crystal; system; functional; remark; site-averaged initial-state O 1s CLBE shift relative to the same sites without the defect [eV]
indium gallium oxide (amorphous, 3 In per 1 Ga); "18 non-hydroxyl O atoms (those within 4 Å of the defect) at an O vacancy holding two H (charge +2; as one H on metal and a hydroxyl; the missing O was bonded to 4 In; nearest metals In at 2.2 Å, In at 2.2 Å, In at 2.2 Å, In at 2.7 Å and In at 3.8 Å)"; DFT-r2SCAN; "not checked against measurements; a learned potential made the glass; without the cell's charged background, about 0.2 eV higher per unit of positive charge"; 0.27
gallium zinc oxide (amorphous, 1 Ga per 1 Zn); "11 O atoms (those within 4 Å of the defect) at interstitial H (charge -1; as H on metal; nearest metals Zn at 1.6 Å, Zn at 1.8 Å, Ga at 3.1 Å, Ga at 3.1 Å and Zn at 3.3 Å)"; DFT-r2SCAN; "not checked against measurements; a learned potential made the glass; usually not the lowest form at this charge; without the cell's charged background, about 0.2 eV higher per unit of positive charge"; -0.10
amorphous In-Zn oxide (In:Zn = 1:3); "11 non-hydroxyl O atoms (those within 4 Å of the defect) at interstitial H (charge +1; as a hydroxyl; nearest metals Zn at 2.3 Å, Zn at 2.5 Å, In at 2.8 Å, In at 2.8 Å and In at 3.0 Å)"; DFT-r2SCAN; "not checked against measurements; a learned potential made the glass; includes a lasting rearrangement of the glass; without the cell's charged background, about 0.2 eV higher per unit of positive charge"; 0.02